PBEsol on HSE06 geometries predicts that an N vacancy (charge +1; 6.2 Å into the amorphous Si3N4 from the interface; nearest its centre are Si at 1.6 Å, Si at 1.7 Å and N at 2.4 Å) in a stack of Si3N4 with an overlayer of SiO2 (remark: atoms' shifts narrowly missed their lab check; one small model of the interface) has an initial-state N 1s binding-energy shift caused by the defect (one atom 2.8 Å from the defect's centre) of 0.44 eV, an initial-state Si 2p binding-energy shift caused by the defect (one atom 3.0 Å from the defect's centre) of 0.36 eV, an initial-state N 1s binding-energy shift caused by the defect (mean over 2 atoms 3.1 Å from the defect's centre, the lower in value of 2 sorts there) of 0.41 eV, an initial-state N 1s binding-energy shift caused by the defect (one atom 3.1 Å from the defect's centre, the higher in value of 2 sorts there) of 0.52 eV, an initial-state N 1s binding-energy shift caused by the defect (one atom 3.2 Å from the defect's centre) of 0.12 eV and an initial-state Si 2p binding-energy shift caused by the defect (one atom 3.2 Å from the defect's centre) of 0.49 eV.
PBEsol on HSE06 geometries predicts that an N dangling bond (backed by two Si and one Ga) (charge 0; spin moment 1 μB; 1.3 Å into the amorphous Si3N4 from the interface at the metal face (0001) of Al0.25Ga0.75N; nearest its centre are N at 0.0 Å, Si at 1.7 Å and Si at 1.8 Å) in a stack of Si3N4/Al0.25Ga0.75N stack with interfaces on the polar Al0.25Ga0.75N faces (remark: atoms' shifts narrowly missed their lab check; one small model of the interface; the carrier is trapped on other atoms nearby) has an initial-state N 1s binding-energy shift caused by the defect (one atom 0.0 Å from the defect's centre) of -1.38 eV, an initial-state Si 2p binding-energy shift caused by the defect (one atom 1.7 Å from the defect's centre) of -0.56 eV, an initial-state Si 2p binding-energy shift caused by the defect (one atom 1.8 Å from the defect's centre) of -0.85 eV, an initial-state Ga 2p binding-energy shift caused by the defect (one atom 2.0 Å from the defect's centre) of -0.48 eV, an initial-state N 1s binding-energy shift caused by the defect (one atom 2.6 Å from the defect's centre) of 0.27 eV and an initial-state N 1s binding-energy shift caused by the defect (one atom 2.8 Å from the defect's centre) of 0.28 eV.